Computed values

Q: What does DD-PBE0 on r2SCAN geometries give for amorphous GeO2 with one added Ir atom (q = 0 e, averaged over the simulation cells) (remark: not checked against measurements; a learned potential made the glass)?
A: The Em (10 Å, from lowest-energy site) is 2.13 eV.

Task: estimate the harmonic transition-state theory on rev-vdW-DF2 result for the H2O2* + Cl* → OOH* + HCl* step on the (0001) surface of Co (remark: this method missed its lab check on barriers; only an estimate, as no saddle converged; a reactant or product has no intact minimum).
Answer: log10 of the forward rate constant in s⁻¹ at 200 °C, per site at unit coverages 1.9, log10 of the forward rate constant in s⁻¹ at 300 °C, per site at unit coverages 3.8 and log10 of the forward rate constant in s⁻¹ at 400 °C, per site at unit coverages 5.1

Task: estimate the r2SCAN meta-GGA result for an O atom (bonded to 1 In, 1 Ga and 1 Zn at 1.82 to 2.12 Å) in amorphous In-Ga-Zn oxide (In:Ga:Zn = 2:1:2) (defect-free, quenched sample 7) (remark: such values missed their lab check; a learned potential made the glass).
Answer: ¹⁷O C_Q 5.30 MHz and asymmetry ηQ of the quadrupole coupling tensor 0.26

Task: estimate the r2SCAN+rVV10 result for the band of the antisymmetric stretch of H bonded to Mo and Si (mixed with the symmetric stretch of H bonded to Mo and Si; one mode per cell) at the reacting site after the step SiH3* → SiH2* + H* (earlier: SiH4 dissociates at its bond to H) on pristine Mo(110) (1.1 nm² surface cell) (remark: such values missed their lab check in r2SCAN+rVV10; the product may have lower forms).
Answer: harmonic vibrational frequency 1046 cm⁻¹ and harmonic vibrational frequency upon H-to-D isotopic substitution 752 cm⁻¹

Task: estimate the B3LYP-D4/C-PCM with no outer waters result for [TiO(C3H4O3)(OH)2]2- in aqueous media (distorted trigonal bipyramidal, singlet, ligand bound by 1 alcohol O and 1 carboxyl O; ligand, in any protonation state: L-lactate).
Answer: maximum harmonic vibrational wavenumber 3823 cm⁻¹

Q: What does PBEsol ΔSCF on r2SCAN+rVV10 geometries give for an F atom (bonded to Cl, and to Zr of the surface; one of 2 alike) of intact adsorbed ClF3 on clean m-ZrO2(-111) (adsorbate coverage of 0.75 per nm²) (remark: its lab check passed, but had no case like this; at best metastable, as a reacted form is lower; less sure, as electrons probably drifted into a level that the hole pulls down)?
A: The binding energy Eb of the fluorine 1s level with respect to the vacuum level of the surface without adsorbates (calibrated to one measured line) is 689.83 eV.

Q: What does RPBE on r2SCAN geometries give for Mg migration by the interstitial mechanism in TiTaN2 [I41/amd] (an ordered alloy) (remark: not checked against measurements; a lower, disordered structure isn't counted)?
A: The migration barrier Em (∥ [010]) is 1.35 eV, the Em (3D) is 1.51 eV, the formation energy of the highest transition state for Mg migration, referenced to bulk Mg is 8.84 eV, the ΔE (true interstitial − most stable form, on a host atom's site) is 0.88 eV and the diffusion barrier between interstitial sites, excluding paths that rest on a host atom's site is 0.63 eV.

Task: estimate the HISS result for near-interface H interstitial in Al2O3/Ge(001) (0.2 Å into the Ge from interface 1, the upper (001) face of Ge against Al2O3, bonded to 1 O at charge +1, bonded to 1 Ge at charge -1) (remark: one site in one model; not converged with the cell's size; its depth differs with its charge; the same calculation in HSE06 missed its lab check).
Answer: U_eff = E(q+1) + E(q−1) − 2E(q) at q = 0 -1.44 eV

Task: estimate the HSE06//r2SCAN+rVV10 result for the removal of one surface atom as H2O(g) on hexagonal La2O3(0001) + 5.8 HCl/nm² (adsorbed on the bare surface) (1.20 nm² supercell) (remark: not checked against measurements; a rebuilt layer, which a real surface needn't reach; an upper bound).
Answer: E_rem, lowest value among the sites found, any ligands sourced from the surface 1.10 eV

Task: estimate the rev-vdW-DF2 on r2SCAN+rVV10 geometries result for 1H-WSe2 monolayer (free-standing) with two nearest-possible Se vacancies on opposite faces, plus one Si atom (remark: r2SCAN+rVV10 missed the one such barrier measured; bonds of the sheet break open; only between two bound sites, not for getting free; leaving the opening costs more; partly strain, at r2SCAN+rVV10's lattice constant).
Answer: activation energy for crossing the sheet from the site where it lands 1.75 eV

Q: What does r2SCAN meta-GGA give for an O atom (bonded to 1 In, 1 Ga and 2 Zn; 3.16 Å from the defect) at an O vacancy holding one H (charge -1; as H on metal; the missing O was bonded to 2 In and 2 Zn; nearest metals Zn at 1.7 Å, Zn at 2.0 Å, In at 2.3 Å, In at 2.4 Å and Ga at 3.5 Å) in amorphous In-Ga-Zn oxide (In:Ga:Zn = 5:1:3) (remark: not checked against measurements; a learned potential made the glass; it may ionize in a larger cell; metals trap two of the electrons, and in HSE06 such forms are almost never as stable as charge +1; without the cell's charged background, about 0.2 eV higher per unit of positive charge; with the core hole its sign may differ)?
A: The initial-state chemical shift of the O 1s binding energy from its mean in the defect-free film is 0.72 eV and the O 1s binding energy shift without final-state effects, relative to the same atom in the absence of the defect is 0.10 eV.

Q: What does r2SCAN meta-GGA give for an O atom (bonded to 1 In, 1 Ga and 1 Zn; 2.50 Å from the defect) at an O vacancy (charge +2; the missing O was bonded to 1 In, 1 Ga and 1 Zn; nearest metals In at 2.1 Å, Ga at 2.4 Å, Zn at 2.7 Å, Ga at 3.6 Å and Ga at 3.7 Å) in a-InGaZnO4 (cooling rate 3 K/ps) (remark: such values missed their lab check; a learned potential made the glass; includes a lasting rearrangement of the glass)?
A: The ¹⁷O C_Q is 5.14 MHz and the asymmetry ηQ of the quadrupole coupling tensor is 0.46.

Q: What does r2SCAN meta-GGA give for the recoil ejection of Si from the surface of amorphous SiO2 with 1.4 free OH per nm² (kick along the outward normal to the Si atom, which has 4 Si-O bonds to the surface and lies 1.27 Å below the highest atom, 1.45 nm² cell at 0 K) (remark: a learned potential made the glass)?
A: The pre-kick mean Si-O bond length to the surface is 1.65 Å, the initial Bader charge of the Si recoil atom is 3.21 e and the average Bader charge on the bonded O neighbours prior to recoil is -1.60 e.

Task: estimate the PBEsol ΔSCF on HSE06 geometries result for a Zr atom (bonded to 5 O at 1.97 to 2.81 Å; 3.9 Å from the defect's centre; 2.3 Å into the amorphous Hf0.5Zr0.5O2 from the interface) at an O vacancy (charge -2; 5.6 Å into the amorphous Hf0.5Zr0.5O2 from the interface) in a stack of amorphous Hf0.5Zr0.5O2 film on amorphous SiO2 (remark: atoms' shifts narrowly missed their lab check; one small model of the interface; includes a wider rearrangement of the stack).
Answer: EB − ⟨EB⟩ for Zr 3d (average taken inside the amorphous Hf0.5Zr0.5O2 without the defect) -1.87 eV, Zr 3d core-level shift in the initial-state approximation, relative to the average for atoms inside the amorphous Hf0.5Zr0.5O2 in the absence of the defect -1.24 eV and final-state contribution to the Zr 3d core-level shift relative to the mean line inside defect-free amorphous Hf0.5Zr0.5O2 -0.63 eV

Q: What does HSE06 hybrid DFT give for oxygen-site carbon complexed with hafnium-site tantalum in baddeleyite-type hafnium oxide (charge +2, spin 1/2, on the O site with 3 Hf at a mean 2.08 Å, about C1 symmetry, nucleus: Hf with 7 O at 2.03 to 2.24 Å, 3.11 Å from the atom with the most spin) (remark: hardly checked against measurements for such a metal; the isotropic part lacks core polarization)?
A: The principal component of A(¹⁷⁷Hf) with the smallest absolute value is 25.4 MHz, the ¹⁷⁷Hf A-tensor eigenvalue of intermediate magnitude is 25.7 MHz and the principal component of A(¹⁷⁷Hf) with the largest absolute value is 31.3 MHz.

Task: estimate the HISS result for N on Si's site near the interface of pseudomorphic Si0.75Ge0.25 on Si(001) (0.3 Å into the Si0.75Ge0.25 from interface 1, at a site bonded to 1 Ge + 3 Si) (remark: one site in one model; the same calculation in HSE06 missed its lab check).
Answer: U_eff = E(q+1) + E(q−1) − 2E(q) at q = 0 0.72 eV